Calculated properties

Task: estimate the MACE-MPA-0 (machine-learned potential) result for Zr₂CoNiBi₂ [P-4m2].
Answer: G_H 62.62 GPa, Hill Young's modulus E_H 162.2 GPa, C11 215.3 GPa, C12 106.7 GPa, C13 78.83 GPa and C33 231.1 GPa

Q: What does PBEsol give for Ru3Ge4 [R-3m] (remark: doubtful: the average over energy may be far from the value at the Fermi level itself, and can even change the other way)?
A: The density of states within about 0.2 eV of the Fermi energy is 0.526 states/eV per atom.

Q: What does PBEsol give for WFe₃Si₂ [P4/mmm]?
A: The density of states within about 0.2 eV of the Fermi energy is 0.553 states/eV per atom.

Q: What does r2SCAN give for HfTiO4 [P-421m]?
A: The harmonic mean of the directional hole effective masses is 2.222 m0.

Task: estimate the optB88-vdW result for CaMgGa2Al [I-4m2].
Answer: average volume per atom 21.4 A^3/atom

Q: What does PBEsol give for Pd₅Ag₂As [I4/mmm] ((110)-plane biaxial strain: -2.25%)?
A: The average volume per atom is 15.0 A^3/atom.

Q: What does LDA give for TlCrF₆ [R-3]?
A: The largest local magnetic moment (spin contribution) is 2.341 μ_B, the MCA energy (positive for easy-axis anisotropy) is -0.007 meV per atom, the K_MCA (> 0 for an easy axis) is -0.088 MJ/m³ and the local orbital moment on the most magnetic species is -0.045 μ_B.

Q: What does PBEsol give for AgCu₃ [Pmmn]?
A: The density of states within about 0.2 eV of the Fermi energy is 0.294 states/eV per atom.

Q: What does LDA give for ordered RuAs₁.₅P₀.₅ [Pm]?
A: The calculated E_gap is 0.34 eV.

Task: estimate the EAM (force field) result for Ag4Al3 [I4mm].
Answer: average volume per atom 16.8 A^3/atom

Q: What does r2SCAN give for Fe3As [Pm-3m]?
A: The C12 is 129.5 GPa, the C44 is 91.77 GPa, the largest local magnetic moment (spin contribution) is 2.910 μ_B, the Poisson's ratio (Voigt–Reuss–Hill average) is 0.313, the longitudinal wave speed c_L in a polycrystal is 5.591 km s⁻¹ and the transverse acoustic velocity v_T in polycrystalline form is 2.914 km s⁻¹.

Q: What does PET-OMat-S (machine-learned potential) give for Pb₂CdSnTe₄ [P-1]?
A: The transverse acoustic velocity v_T in polycrystalline form is 1.538 km s⁻¹ and the elastic Debye temperature θ_D is 159.4 K.

Q: What does PBEsol give for La₂Rh₄CuBi₃ [P-4m2]?
A: The bulk modulus K is 116 GPa.

Task: estimate the r2SCAN result for InB₃NP₃ [Pm].
Answer: formation enthalpy -0.02 eV per atom

Q: What does LDA give for CsTlCl₃ (cesium thallium trichloride) [Pm-3m]?
A: The formation enthalpy is -1.51 eV per atom.

Task: estimate the DSH result for K₂AgAuSe₂ [C2/m] (same cell size and shape as K₂AgAuS₂).
Answer: calculated E_gap 3.32 eV